First-principles data

We ran LDA on orthorhombic SiGeCO₂ in C222₁ (remark: doubtful: it includes the strain energy of another functional's geometry) and found that its formation energy referenced to the I4̄m2 phases of Ge₂CO₂ and Si₂CO₂ is -10.23 meV per atom.